[r2SCAN] B3Hf18Mo8 (C2/m, No. 12): rigidity modulus = 65 GPa, modulus of elasticity = 170 GPa
[r²SCAN+rVV10] cubic BaF2 (110)/tetragonal SnO2 (110): separation work = 1.09 J m⁻², minimum atom–atom distance between film and substrate = 2.03 Å, interfacial dipole energy = -3.11 eV
[r²SCAN+rVV10 with HSE06 band edges] Ia-3 Sc2O3(100) on Pnma NdBO3(101) (remark: 4f levels left out): valence band offset E_v(Sc2O3) − E_v(NdBO3) = 0.391 eV, conduction band offset E_c(Sc2O3) − E_c(NdBO3) = -0.346 eV
[r²SCAN+rVV10 with HSE06 band edges] cubic NaCl (100)/cubic ZnTe (100) heterojunction: valence band offset E_v(NaCl) − E_v(ZnTe) = -3.78 eV, conduction band offset E_c(NaCl) − E_c(ZnTe) = 0.867 eV
[r²SCAN+rVV10 with HSE06 band edges] tetragonal NbPd3 (001)/tetragonal SnO2 (100) Schottky contact, coincidence cell 3 (remark: this method failed a lab check: a barrier's change between two metals on one substrate): electron Schottky barrier = -0.546 eV, hole Schottky barrier = 3.40 eV
[r²SCAN+rVV10] trigonal MgBr2 (0001)/hexagonal MoSe2 (0001): separation work = 0.224 J m⁻², minimum atom–atom distance between film and substrate = 3.67 Å, interfacial dipole energy = -0.0898 eV
[r²SCAN+rVV10] cubic Au (100)/monoclinic Ag2SiS3 (001): minimum atom–atom distance between film and substrate = 2.67 Å, interfacial dipole energy = 0.373 eV
[r²SCAN+rVV10] P63/mmc MnTe(0001) on P63/mmc MoS2(0001): separation work = 0.206 J m⁻², minimum atom–atom distance between film and substrate = 3.68 Å, interfacial dipole energy = -0.211 eV
[HSE06 with spin–orbit coupling] InAs/Al0.625Ga0.375As0.4375Sb0.5625 heterojunction, pseudomorphic on InP(110): conduction band offset E_c(Al0.625Ga0.375As0.4375Sb0.5625) − E_c(InAs) = 1.06 eV, theoretical bandgap of InAs = 0.375 eV, theoretical bandgap of Al0.625Ga0.375As0.4375Sb0.5625 = 1.42 eV
[HSE06 with spin–orbit coupling] Si0.1875Ge0.6875Sn0.125/Si on Si0.78125Ge0.21875(001): conduction band offset E_c(Si) − E_c(Si0.1875Ge0.6875Sn0.125) = -0.360 eV, theoretical bandgap of Si = 0.979 eV
[HSE06 with spin–orbit coupling] In0.3125Ga0.6875As0.125Sb0.875/In0.125Al0.875As0.5Sb0.5 heterojunction, pseudomorphic on GaSb(001): conduction band offset E_c(In0.125Al0.875As0.5Sb0.5) − E_c(In0.3125Ga0.6875As0.125Sb0.875) = 0.485 eV, valence band offset E_v(In0.3125Ga0.6875As0.125Sb0.875) − E_v(In0.125Al0.875As0.5Sb0.5) = 0.575 eV, theoretical bandgap of In0.3125Ga0.6875As0.125Sb0.875 = 0.333 eV, theoretical bandgap of In0.125Al0.875As0.5Sb0.5 = 1.39 eV
[r²SCAN+rVV10] cubic Li2S (110)/tetragonal AlInP2 (112) [zincblende (110)]: separation work = 1.35 J m⁻², minimum atom–atom distance between film and substrate = 2.37 Å, interfacial dipole energy = -1.34 eV
[r²SCAN+rVV10] α-gallium oxide (R-3c, No. 167), partner: Ag(111): interfacial adhesion work W_adh with Ag(111) at the r²SCAN+rVV10 level = 1.14 J m⁻², W_ad/W_coh with Ag(111) (r²SCAN+rVV10) = 0.48, excess energy per unit area of the interface with silver (111) at the r²SCAN+rVV10 level = 1.52 J m⁻²
[r²SCAN+rVV10] P6/mmm ZrB2(10-11) on P63mc AlN(10-10), fit 3: minimum atom–atom distance between film and substrate = 1.46 Å, interfacial dipole energy = 0.554 eV
[r²SCAN+rVV10] cubic Au (100)/hexagonal MnBi (10-10), coincidence cell 2: separation work = 1.65 J m⁻², minimum atom–atom distance between film and substrate = 2.65 Å, ΔΦ (Au relative to MnBi) = 0.711 eV
[r2SCAN] BiIn2Mg3O12PbTl (R3, No. 146): incompressibility = 144 GPa
[r²SCAN+rVV10] bilayer with SiH on top of InSe: binding energy between the layers = 7.88 meV Å⁻², van der Waals gap = 2.74 Å, interface dipole potential step = -0.00498 eV
[r²SCAN+rVV10] cubic SrF2 (111)/cubic BN (110): separation work = 1.09 J m⁻², minimum atom–atom distance between film and substrate = 1.51 Å, interfacial dipole energy = -1.92 eV
[r2SCAN] Cu2Mg2OTi2 (I4/mmm, No. 139) (remark: the magnetic order is undecided): largest atomic magnetic moment = 0.22 μ_B, saturation magnetization = 0.11 T, abs(P(E_F)) = 12 %, E(lowest non-FM order) − E(FM) = 4 meV per magnetic atom
[r²SCAN+rVV10] V(110) on TiO2(101) (rutile structure) (remark: this method failed a lab check: a work of adhesion's change between two substrates): ideal work of separation (W_sep) = 3.32 J m⁻², work of adhesion (capped at twice the metal surface energy) = 3.32 J m⁻², angle of contact = 82.3 deg
[r²SCAN+rVV10] orthorhombic Hf3AlN (001)/monoclinic B4C (010) (remark: this method failed a lab check: work of separation): separation work = 4.11 J m⁻²
[r²SCAN+rVV10] cubic YNi2 (110)/orthorhombic SiB3 (010): minimum atom–atom distance between film and substrate = 2.02 Å
[r²SCAN+rVV10] cubic LiF (100)/cubic AlP (110), coincidence cell 2: separation work = 0.471 J m⁻², minimum atom–atom distance between film and substrate = 1.81 Å, interfacial dipole energy = -2.63 eV
[HSE06] Ca(BF4)2 (P4/nnc): theoretical E_g^dir = 10.52 eV